We ran r2SCAN+rVV10 with HSE06 band edges on cubic ThGe (100) deposited on rhombohedral KSmS₂ (101̄4) (remark: this method failed a lab check: a barrier's change between two metals on one substrate; 4f levels left out) and found that its n-type Schottky barrier is 0.73 eV and its p-type Schottky barrier is 2.36 eV.
We ran r2SCAN+rVV10 with HSE06 band edges on orthorhombic Sr₂SnS₄ (010) grown on rhombohedral InSe (0001) and found that its hole barrier from Sr₂SnS₄ into InSe is 0.22 eV and its electron barrier from InSe into Sr₂SnS₄ is 2.68 eV.
When the Zn (0001)/V-ended V₃Si (111) interface is calculated with r2SCAN+rVV10, the work of separation is 3.20 J/m2, the Young–Dupré contact angle is 0 ° and the equilibrium interface separation deq is 1.82 Å.
When I-42d ZnSiAs2(110) on F-43m AlSb(110) is calculated with r2SCAN+rVV10, the work of separation is 0.85 J/m2, the closest atomic contact across the interface is 2.42 Å and the interface dipole potential step ΔV is 0.22 eV.
We ran r2SCAN+rVV10 on the Bi (0001)/NiSi (111) interface and found that its work of separation is 0.98 J/m2, its Young–Dupré contact angle is 0 ° and its equilibrium interface separation deq is 2.10 Å.
When hexagonal BN (0001) on hexagonal WC (112̄0) is calculated with r2SCAN+rVV10 (remark: this method missed its lab check), the bulk static εr of the film material along the surface normal is 3.34 and the electronic contribution to the film material's bulk dielectric constant along the normal is 2.77.
When Mo₂C/ZnS (001) is calculated with r2SCAN, the areal energy density of the interface is 1.41 J/m2.
When hexagonal Cr₂AlC (0001) on tetragonal K₂PdCl₄ (001) is calculated with r2SCAN+rVV10 (remark: this method failed a lab check: work of separation), the work of separation is 0.18 J/m2.
When TiSi₂ (111) [Fddd] deposited on hexagonal MoSe₂ (0001) is calculated with r2SCAN+rVV10 with HSE06 band edges (remark: this method failed a lab check: a barrier's change between two metals on one substrate), the n-type Schottky barrier is 0.59 eV and the p-type Schottky barrier is 0.81 eV.
We ran r2SCAN+rVV10 with HSE06 band edges on P42/nmc ZrO2(101) on P21/m V2O5(001) and found that its hole barrier from ZrO₂ into V₂O₅ is 1.47 eV and its electron barrier from V₂O₅ into ZrO₂ is 4.33 eV.
We ran HSE06 with spin–orbit coupling on the junction between InAs₀.₂₅P₀.₇₅ and InAs, coherently strained to (001)-oriented InP and found that its electron barrier from InAs₀.₂₅P₀.₇₅ into InAs is -0.357 eV, its hole barrier from InAs₀.₂₅P₀.₇₅ into InAs is -0.418 eV, its calculated band gap Eg of InAs₀.₂₅P₀.₇₅ is 1.094 eV and its calculated band gap Eg of InAs is 0.319 eV.
We ran r2SCAN with HSE06 band edges on Ni₂Si/Ga₂AsP (110) (remark: this method failed a lab check: a barrier's change between two contacts on one III–V crystal; this method failed a lab check: a barrier's change between two nitrides or other such compounds on Si or Ge) and found that its n-type Schottky barrier is 0.96 eV and its p-type Schottky barrier is 0.84 eV.
When crystalline RhTa on amorphous Al2O3 is calculated with r2SCAN (remark: a learned potential made the glass; this method failed its lab check), the gate electrode EWF is 4.276 eV.
When cubic Ge (110) on orthorhombic LaLuO₃ (100) is calculated with r2SCAN+rVV10, the work of separation is 1.42 J/m2, the closest atomic contact across the interface is 1.88 Å and the interface dipole potential step ΔV is 1.74 eV.
When the junction between KTa₀.₅Sb₀.₅O₃ and K₀.₅Ag₀.₅SbO₃, coherently strained to (001)-oriented KTaO₃ is calculated with a dielectric-dependent hybrid with spin–orbit coupling, the hole barrier from KTa₀.₅Sb₀.₅O₃ into K₀.₅Ag₀.₅SbO₃ is -0.927 eV, the calculated band gap Eg of KTa₀.₅Sb₀.₅O₃ is 4.957 eV and the calculated band gap Eg of K₀.₅Ag₀.₅SbO₃ is 1.026 eV.
When cubic ZrIr₃ (100) on tetragonal Mo₂B (001) is calculated with r2SCAN+rVV10, the work of separation is 6.83 J/m2, the closest atomic contact across the interface is 2.57 Å and the contact potential Vc is 0.18 eV.